{"compound": "hexagonal lanthanum sesquioxide", "system": "lanthanum-site bismuth (BiLa), net spin 1 μB at charge -1 and 0 μB at charge -2", "method": "HSE06", "remark": "one charge is never the lowest (negative U); the same atoms are lower as another defect", "mass-weighted displacement ΔQ between charge states -1 and -2 [amu^½ Å]": 5.00, "maximum displacement of any atom between the q = -1 and q = -2 geometries [angstrom]": 0.30}
{"compound": "Si₂N₂O (disilicon dinitride oxide)", "space_group": "Cmc2₁", "system": "silicon-site antimony (SbSi), net spin 1 μB at charge -2 and 0 μB at charge -3, in a metastable form at charge -3", "method": "DD-r2SCAN", "remark": "one charge is never the lowest (negative U); the same atoms are lower as another defect", "mass-weighted displacement ΔQ between charge states -2 and -3 [amu^½ Å]": 3.04, "maximum displacement of any atom between the q = -2 and q = -3 geometries [angstrom]": 0.48}
{"compound": "interstitial H near the interface of amorphous Al2O3 on ZnO(11-20)", "system": "2.7 Å into the amorphous Al2O3 from interface 1, bonded to 1 O at charge +1, bonded to 2 Al at charge -1", "method": "HSE06", "remark": "one site in one model; one charge is only metastable; not converged with the cell's size; this method missed its lab check; includes rebonding", "mass-weighted displacement ΔQ between charge states +1 and -1 [amu^½ Å]": 11.7}
{"compound": "Ga replacing Hf near the interface of an amorphous HfO₂ layer on amorphous InGaZn₄O₇", "system": "6.0 Å into the amorphous HfO2 from interface 2, at a site bonded to 6 O", "method": "HSE06", "remark": "one site in one model; a metastable level; involves a charge at which the stack's own anions bond to each other; a charge may be bound only by the small cell; this method missed its lab check; includes rebonding", "mass-weighted displacement ΔQ between charge states +1 and 0 [amu^½ Å]": 8.5}
{"compound": "missing N atom near the interface of a Si₃N₄ film on GaN(1-100)", "system": "0.5 Å into the GaN from interface 2, at a site bonded to 3 Ga + 1 Si", "method": "HSE06", "remark": "one site in one model; includes a wider rearrangement of the stack; involves a charge at which the stack's own anions bond to each other; not converged with the cell's size; this method missed its lab check; includes rebonding", "mass-weighted displacement ΔQ between charge states +3 and +1 [amu^½ Å]": 11.2}
{"compound": "anatase (titanium(IV) oxide)", "system": "titanium-site nickel (NiTi), net spin 1 μB at charge -1 and 2 μB at charge -2", "method": "r2SCAN", "mass-weighted displacement ΔQ between charge states -1 and -2 [amu^½ Å]": 1.80, "maximum displacement of any atom between the q = -1 and q = -2 geometries [angstrom]": 0.22}
{"compound": "monoclinic hafnium(IV) oxide", "system": "nitrogen-titanium pair (Nᵢ–Ti_Hf), net spin 0 μB at charge -1 and 1 μB at charge -2, in a metastable form at charge -2", "method": "DD-r2SCAN", "remark": "one charge is never the lowest (negative U)", "mass-weighted displacement ΔQ between charge states -1 and -2 [amu^½ Å]": 4.70, "maximum displacement of any atom between the q = -1 and q = -2 geometries [angstrom]": 0.61}
{"compound": "N replacing O near the interface of an amorphous HfO₂ layer on amorphous SiO₂", "system": "1.3 Å into the amorphous HfO2 from interface 1, at a site bonded to 3 Hf", "method": "HSE06", "remark": "one site in one model; includes a wider rearrangement of the stack; not converged with the cell's size; an unsure charge correction; this method missed its lab check; includes rebonding", "mass-weighted displacement ΔQ between charge states +5 and +2 [amu^½ Å]": 33.3}